r²SCAN run on Ca2Rh in C2/m finished: bulk modulus B = 37 GPa
r²SCAN run on Fe2Ni6Cu in C2/m finished: bulk modulus B = 204 GPa
r²SCAN run on SrAu2 in Imma finished: bulk modulus B = 58 GPa
r²SCAN run on La3AlSi2 in Pnma finished: bulk modulus B = 51 GPa
r²SCAN run on Mn2FeInC in P4/mmm finished: bulk modulus B = 130 GPa
r²SCAN run on Fe6Ge2N in P4/mmm finished: bulk modulus B = 155 GPa
r²SCAN run on YNiCuZn in R3m finished: bulk modulus B = 92 GPa
r2SCAN+rVV10 run on TeSe2 in P21 finished: bulk modulus B = 17 GPa
r²SCAN run on La2Au3 in Cmcm finished: bulk modulus B = 73 GPa
r²SCAN run on Li7Ge2 in Cmmm finished: bulk modulus B = 33 GPa
r²SCAN run on Ca3Nb4O12F2 in R-3m finished: bulk modulus B = 135 GPa
r²SCAN run on MgPd4Sn3 in I4/mmm finished: bulk modulus B = 119 GPa